First-principles data

CoPt6Cu5 (space group Immm) was studied in DFT (PBEsol), where its net moment equals 0.27 μB/atom.